Computed values

According to RPBE + transition-state theory with r2SCAN vibrations, the point defect V_Ni in Ni2Si (space group Pnma, orthorhombic) (remark: the same calculation in r2SCAN missed its lab check on diffusion in compounds) has a log10 of the defect diffusion coefficient along the a axis in cm²/s at 300 °C of -12.2.

At the RPBE + transition-state theory with r2SCAN vibrations level, the Al adatom on Al-terminated θ-CuAl2(110) (lowest-energy displacement pattern found for the top atoms in the termination's own unit cell) (remark: the same calculation in r2SCAN missed its lab check on pure metals' adatoms) shows a log10 of the defect diffusion coefficient along [1-11] in cm²/s at 300 °C of -7.4, a log10 surface mass diffusivity δD [cm³/s], stoichiometric crystal, [1-11] direction, 100 °C of -21.4, a log10 surface mass diffusivity δD [cm³/s], stoichiometric crystal, [1-11] direction, 300 °C of -17.8 and a log10 surface mass diffusivity δD [cm³/s], stoichiometric crystal, [1-11] direction, 400 °C of -16.8.

According to r2SCAN + transition-state theory with r2SCAN vibrations, Ni vacancy in Ni5Al3 (space group Cmmm) (with the a axis shorter than b) (remark: this method missed its lab check on diffusion in compounds) has a log10 of the defect diffusion coefficient along the a axis in cm²/s at 300 °C of -14.4.

At the RPBE + transition-state theory with r2SCAN vibrations level, the point defect Si_i in Rh2Si (space group Pnma, orthorhombic) (remark: the same calculation in r2SCAN missed its lab check on diffusion in compounds) shows a log10 of the defect diffusion coefficient along the a axis in cm²/s at 300 °C of -8.7.